| Crystal | Symmetry | Method | Y c-axis RMS displacement at 298 K [Å] | rms displacement of Y perpendicular to c at 298 K [Å] | In c-axis RMS displacement at 298 K [Å] | rms displacement of In perpendicular to c at 298 K [Å] | B c-axis RMS displacement at 298 K [Å] | rms displacement of B perpendicular to c at 298 K [Å] |
|---|---|---|---|---|---|---|---|---|
| YIn(BO3)2 | No. 148 | r2SCAN | 0.068 | 0.074 | 0.068 | 0.065 | 0.080 | 0.069 |